A-type holmium sesquioxide(0001) surface, 11.5 Å thick film by PBEsol (remark: not the ground state) -> surface energy σ 0.90 J m⁻²
monoclinic YSc₃Al₃N₇ (space group Cm), neutral Al vacancy defect (site 3 of 3), supercell of 42 atoms by PBEsol (remark: doubtful: the moment doesn't fit the electron count, so bands are partly filled on this k-mesh) -> total magnetization of the cell 1.879 μB, maximum local spin moment 0.361 μB